ωB97X-D3(BJ) predicts that the entrance-channel complex of the gas-phase Rh(OH)Cl2 + H2O → Rh(OH)2Cl + HCl protolysis (S = 0) has a H–Cl distance (bond formed in the reaction) of 2.60 Å and a Mayer bond index of the H-Cl bond that the reaction creates of 0.04.
rev-vdW-DF2 gives the reaction Mo(acac)3* → Mo(CH3C(O)CC(CH3)O)(acac)2* + H* on Mo(110) precovered with 3.4 C2H5 per nm² (1.75 nm² cell, acac: acetylacetonate) (remark: this method missed its lab check on clean surfaces' barriers) an activation energy (E_a) relative to the adsorbed reactant state of 0.21 eV, an E_TS relative to the gas-phase reactant of -3.65 eV and a transition-state energy relative to that on the clean surface, both referenced to the gas phase of 2.54 eV.
RPBE predicts that a single Mn atom adsorbed on W(110) at a biaxial strain of −3% (remark: the same calculation in r2SCAN+rVV10 missed its lab check on metal adatoms) has an adsorption energy relative to the free atom (negative = bound) of -3.040 eV.
DD-r²SCAN predicts that the Mg_Al–H_i complex in rhombohedral perovskite lanthanum aluminate (ground-state configuration in each charge state) (remark: rough, as the host's stress is far from linear; the supercell may bias an open shell's anisotropy; not checked against measurements) has a lowest of the three principal elastic dipole components, charge +1, Fermi level pinned to the VBM (positive = lattice dilation) of 6.6 eV, an intermediate principal double-force moment of the defect (elastic dipole, positive = expansive), charge +1, Fermi level at the top of the valence band of 15.7 eV and a maximum principal elastic dipole, charge +1, E_F − E_VBM = 0 (positive for expansion) of 20.1 eV.
DD-RSH-CAM gives Ce on Y's site in YAl3N4 (Cm) (an ordered alloy) (remark: not checked against measurements) a maximum stable charge state of 1 e and a lowest stable net charge of 0.00 e.
r²SCAN on HSE06 geometries gives the F_O–Zr_Hf complex in orthorhombic hafnium oxide (#29) (charge 0, spin 1/2, on the O site with 3 Hf at a mean 2.10 Å, about C1 symmetry, nucleus: O with 3 Hf at 2.13 to 2.18 Å and 1 Zr at 2.19 Å, 2.19 Å from the atom with the most spin) (remark: the electron may be partly the host's own) an oxygen-17 quadrupole coupling constant (QCC) of 0.75 MHz and a net unpaired spin inside the atomic Voronoi polyhedron of 0.078 electrons.
one-shot HSE06 on r²SCAN+rVV10 orbitals and geometries predicts that a free-standing (100) film of 6 cation layers cut from polar orthorhombic (Pca21) ZrO2 (polar axis c, 1×2 cell, bare, doped with 2 Sm for Zr and 1 O vacancy per 51 Å² cell, dopants in the middle layers) (remark: not checked against measurements; the doped film is only metastable; the k-mesh can miss a band edge; 4f levels left out) has an ionization potential (IP) at the face with the higher vacuum level of 8.35 eV, an ionisation energy I measured to the lower of the slab's two vacuum levels of 7.99 eV, an electron affinity referenced to the higher of the slab's two vacuum levels of 3.45 eV, a lower-vacuum-level-side electron affinity of 3.09 eV and a computed band-gap energy (counting any surface states) of 4.9 eV.
harmonic transition-state theory on optB88-vdW//rev-vdW-DF2 predicts that the surface step CH2CHCH2* + O* → CH2CHCH* + OH* on the (111) face of platinum (remark: the same calculation in rev-vdW-DF2 missed its lab check on barriers) has a 200 °C forward rate constant per site at unit coverages, log10(k/s⁻¹) of -1.1, a 300 °C forward rate constant per site at unit coverages, log10(k/s⁻¹) of 1.5, a 400 °C forward rate constant per site at unit coverages, log10(k/s⁻¹) of 3.4 and a log10(k_rev/s⁻¹) at 300 °C, per site at unit coverages of 3.1.
r²SCAN+rVV10 gives the band of the antisymmetric C-H stretch of CH3 bonded to Ir (2 modes per cell) at the reacting site after the step GaMe3 → GaMe2* + Me* on clean (111) surface of iridium (1.0 nm² supercell) (remark: the product may have lower forms) a mean length of the bonds involved in the stretch of 1.093 Å and a k_∥ (Cartesian, interatomic, along the bond) of 30.1 eV/Å².
rev-vdW-DF2 predicts that the O adatom on Ru(10-15) with 1.2 1,3-cyclohexadiene molecules per nm² preadsorbed (1.69 nm² cell, chd: 1,3-cyclohexadiene) (remark: this method missed its lab check on clean surfaces) has a formation energy relative to H2O(g) and H2(g) of -0.84 eV.
r²SCAN+rVV10 predicts that a single copper adatom at an A-type step, with its square microfacet, on Hf(0001) (remark: the slab's magnetism may be an artefact) has a total-energy difference, adatom at the base of the step minus adatom on the terrace of -0.593 eV.
RPBE//rev-vdW-DF2 predicts that the reaction Cu(hfac)(vtms)* → Cu(CF3C(O)CC(CF3)O)(vtms)* + H* on Cu(111) (hfac: hexafluoroacetylacetonate, vtms: vinyltrimethylsilane, SiC5H12) has an E_TS relative to the gas-phase reactant of 3.64 eV.
PBEsol on r²SCAN geometries gives an extra Ag atom in hydrogenated amorphous silicon carbonitride (SiCN:H) with 21% H (charge 0, mean over cells) (remark: not checked against measurements; the glass is a bond-switching model; charge or spin leaves the guest in some cells; the guest binds to a flaw of the glass in some cells; a lower path may be missing) an activation barrier for moving 10 Å from the ground-state site of 2.10 eV.
HSE06 on r²SCAN geometries predicts that the recoil ejection of AlF2 from the surface of rearranged amorphous Al2O3 with F (whole-group outward normal kick of AlF2 (shared ligands counted), surface bonds 4 Al-O + 2 F-Al, Al depth 2.99 Å below the highest atom, 1.11 nm² cell at 0 K) (remark: not checked against measurements; a learned potential made the glass) has a frozen-geometry removal energy E_rem of neutral AlF2 of 13.00 eV.
r²SCAN+rVV10//rev-vdW-DF2 predicts that the reaction Zr(CH3)2(Cp)* → Zr(CH3)2* + (Cp)* on Si-terminated ZrSi2(021) (axes c < a < b) (remark: the same calculation in rev-vdW-DF2 missed its lab check; only an estimate, as no saddle converged) has an activation energy (E_a) relative to the adsorbed reactant state of 2.21 eV.
rev-vdW-DF2 predicts that the band of the rock of CH3 bonded to C (mixed with the C-C stretch of CH3 bonded to C; the lower in wavenumber of 2 such; one mode per cell) at the reacting site before the step O-H* + O-SiH2(NEt2)* → (O)2SiH2* + HNEt2 (earlier: SiH2(NEt2)2 binds at O-H and loses NEt2 as HNEt2) on OH-terminated amorphous InGaZnO4 (6.9 OH nm⁻²) (1.2 nm² supercell) (remark: such values missed their lab check in r2SCAN+rVV10; one small patch, and a learned potential made the glass) has a band position (harmonic approximation) of 1064 cm-1.
HSE06 predicts that Cu on Zn's site next to N on O's site in wurtzite ZnO (P63mc) (charge -1, spin 1/2, about C3v symmetry, nucleus: Zn with 4 O at 1.95 to 1.98 Å, 3.25 Å from the atom with the most spin, mean of 3 alike) (remark: the isotropic part lacks core polarization) has a ⁶⁷Zn A-tensor principal value closest to zero of 1.38 MHz, a ⁶⁷Zn principal hyperfine coupling constant (intermediate in magnitude) of 1.69 MHz and a ⁶⁷Zn A-tensor principal value (largest by magnitude) of 2.45 MHz.
r²SCAN+rVV10//rev-vdW-DF2 predicts that Hf(NH2)(HF)F3* → Hf(NH2)F3* + HF* on Hf/N-terminated HfN(100) (remark: the same calculation in rev-vdW-DF2 missed its lab check; freeing the products takes more than this barrier; a reactant or product has no intact minimum) has an activation energy (E_a) relative to the adsorbed reactant state of 0.34 eV.
DD-PBE0 on HSE06 geometries gives Hg_Si in zinc-blende SiGe (an ordered alloy, charge 0, spin 1, about C3v symmetry, nucleus: Si with 4 Ge at 2.40 Å, 5.97 Å from the atom with the most spin, mean of 6 alike) (remark: the ground state is unsure; the isotropic part lacks core polarization) a ²⁹Si a_iso of -2.91 MHz and an anisotropic part b of the silicon-29 hyperfine interaction (where A∥ = a + 2b) of -1.25 MHz.
ωB97M-V/SMD//B3LYP-D4 gives the first intermediate in the aqueous cleavage of the Si-N bond of Si(NH2)F2-NHSiH3 (a cluster model of silicon nitride) by HF2⁻ with NH4⁺ (3 further explicit waters, etchant at 1 mol/L, its parts already together, associative path; at this point: adduct) a Si–N(leaving group) Wiberg bond index of 0.78, a q_IAO(central Si) of 1.91 e and a leaving-nitrogen IAO charge of -1.19 e.
LAK on r²SCAN geometries predicts that a Zn atom (bonded to 4 O; 3.18 Å from the defect) at an O vacancy holding one H (charge -1; as H on metal; the missing O was bonded to 1 Ga and 3 Zn; nearest metals Ga at 1.8 Å, Zn at 2.1 Å, Zn at 2.2 Å, Zn at 2.8 Å and Zn at 3.2 Å) in amorphous Ga-Zn oxide (Ga:Zn = 1:2) (remark: such values missed their lab check; a learned potential made the glass; metals trap two of the electrons, and in HSE06 such forms are almost never as stable as charge +1) has an electric quadrupole interaction constant C_Q(⁶⁷Zn) of -19.3 MHz.
DD-PBE0 on HSE06 geometries gives the Ca_Al–Sc_Al complex in aluminum nitride (charge 0, spin 1/2, about C1 symmetry, nucleus: Al with 4 N at 1.85 to 1.93 Å, 1.93 Å from the atom with the most spin) a ²⁷Al quadrupolar coupling constant of 9.74 MHz and a net unpaired spin inside the atomic Voronoi polyhedron of -0.001 electrons.
LAK on r²SCAN geometries predicts that P63mc InN containing 2.0×10²¹ cm⁻³ of Sn_In substitutional defects (6.25% of In sites) (neutral dopants on a regular lattice, r2SCAN cell of the dopant-free crystal, SOC off) (remark: not checked against measurements) has a shift of the valence band maximum on doping, referenced to the host atomic cores of -0.055 eV, a retained spectral weight at the valence band maximum (VBM) of 89 %, a Sn character of the VBM of 0.3 %, a doping-induced conduction band edge shift (aligned at the host cores) of -0.187 eV, a Bloch spectral weight of the CB edge of 97 % and an atom-projected weight of Sn at the conduction band edge E_C of 4.2 %.
LDA on r²SCAN+rVV10 geometries gives a free-standing (-111) slab of monoclinic (P21/c) HfO2 with 6 cation layers (with 2 H2O taken up on each face, doped with 1 Si for Hf per 44 Å² cell, dopants in the outermost cation layer) (remark: not checked against measurements; includes a lasting rearrangement of the host) a silicon doping energy ΔE for film + SiO2 (α-cristobalite) → doped film + HfO2 (monoclinic) of 0.409 eV per Si.
LAK on r²SCAN geometries gives an O atom (bonded to 2 In and 2 Zn at 2.04 to 2.24 Å) in amorphous In-Ga-Zn oxide (In:Ga:Zn = 5:1:6) (defect-free, quenched sample 5) (remark: such values missed their lab check; a learned potential made the glass) an electric quadrupole coupling constant C_Q of the O-17 nucleus of -2.15 MHz.
HSE06 predicts that Cu_Si in 3C-silicon carbide (#216) (3C phase, defect charge +1, total spin 1, near-C3v symmetry) has a total spin population on the C atoms of 1.51 electrons, a total spin population on the Cu atoms of 0.40 electrons and a total spin population on the Si atoms of 0.10 electrons.
r²SCAN predicts that an O atom (bonded to 1 In, 2 Ga and 1 Zn; 3.91 Å from the defect) at an O vacancy holding two H (charge 0; as two H on metals; the missing O was bonded to 1 In, 1 Ga and 1 Zn; nearest metals Ga at 1.7 Å, Zn at 2.1 Å, In at 2.3 Å, Ga at 3.3 Å and Ga at 3.7 Å) in a-In–Ga–Zn–O with cation ratio In:Ga:Zn = 1:4:1 (remark: such values missed their lab check; a learned potential made the glass) has an electric quadrupole coupling constant C_Q of the O-17 nucleus of 3.90 MHz and an electric field gradient asymmetry parameter of 0.85.
LDA + Landauer transport predicts that the TaN (33-65) twin boundary (WC type) (remark: the same calculation in r2SCAN missed its lab check on pure metals' clean boundaries; a lower structure may exist; sensitive to the cell, as the crystal has few channels; its magnetic state is unsure) has a specific resistance for spin-up electrons of 91.2 fΩ m² and a RA of the spin-down channel alone of 91.2 fΩ m².
HSE06 gives Nb_Ga in gallium nitride (charge +1, spin 1/2, about C1 symmetry, nucleus: Ga with 4 N at 1.93 to 1.96 Å, 3.28 Å from the atom with the most spin, the higher in isotropic coupling's size of 2 such) a ⁶⁹Ga nuclear quadrupole coupling eQV_zz/h of 10.5 MHz, an asymmetry parameter η of 0.64, a net unpaired spin inside the atomic Voronoi polyhedron of 0.010 electrons, a s-projected spin magnetization within the atom's PAW sphere of 0.005 electrons, a l = 1 component of the spin population in the atom's PAW sphere of 0.006 electrons and a d contribution to the site's PAW-sphere spin magnetisation of 0.001 electrons.
RPBE//r²SCAN+rVV10 predicts that the removal of one surface atom as Ge(g) on initially bare Ge(100), with buckled dimers (p(2×2)), after adsorbing 6.3 S per nm² (1.28 nm² cell) (remark: not checked against measurements; a rebuilt layer, which a real surface needn't reach; an upper bound) has a ΔE_rem (minimum over sites found, any ligands supplied by the surface) of 3.92 eV.
PW6B95-D3(BJ)//ωB97X-D3(BJ) gives an intermediate of the gas-phase oxidative addition Rh(Me-amd)(CO) + H2S → RhH(Me-amd)(SH)(CO) (singlet, with both the old and the new bonds; Me-amd: N,N'-dimethylacetamidinate) (remark: not checked against measurements) an enthalpy at 298 K with respect to the infinitely separated reactants of -100.0 kJ/mol.
LC-ωPBE-D3(BJ)/SMD//B3LYP-D4 with no outer waters gives the aqueous conversion of [Ca(C2H3O2)(OH)(H2O)4] (distorted capped octahedral, singlet, ligand bound by 2 carboxyl O) to [Ca(C2H3O2)(OH)(H2O)5] (capped trigonal prismatic, singlet, ligand bound by 1 carboxyl O) (balanced by liquid water; ligand, in any protonation state: acetate) (remark: not checked against measurements) a change in standard Gibbs free energy at 25 °C of 8.3 kJ/mol.